Simulation summary

| Crystal | Method | Remark | log10 of the forward rate constant in s⁻¹ at 200 °C | log10 of the forward rate constant in s⁻¹ at 300 °C | log10 of the forward rate constant in s⁻¹ at 400 °C | log10 of the site-normalized backward rate constant in s⁻¹ at unit coverages, 300 °C |
|---|---|---|---|---|---|---|
| dissociation step SiF(a) → F(a) + Si(a) on a C54-type TiSi₂(111) slab terminated by Si | harmonic transition-state theory on rev-vdW-DF2 | this method missed its lab check on barriers; the surface itself rearranges | 2.8 | 4.6 | 5.8 | 5.3 |